First-principles data

Compound  Symmetry  System  Method  Result
rhombohedral AgSe₂Y  R3̄m, #166  -  rVV10  arithmetic mean of the Voigt and Reuss shear moduli 15.93 GPa; VRH-averaged elastic modulus E 43.88 GPa; single-crystal elastic constant C11 105.6 GPa; single-crystal elastic constant C12 44.87 GPa; single-crystal elastic constant C13 44.08 GPa
tetragonal AlAsPTl  I4₁md, #109  -  PET-MAD-S 1.6 (machine-learned potential)  cell volume per atom 20.7 Å³ per atom
tetragonal O₉Pb₂SnTi₃  P4/mmm, #123  under 6 GPa pressure  DFT-HSE06  calculated Eg 2.26 eV
monoclinic O₄STe  C2/c, #15  under 4 GPa pressure  rev-vdW-DF2  calculated minimum vertical band gap 2.489 eV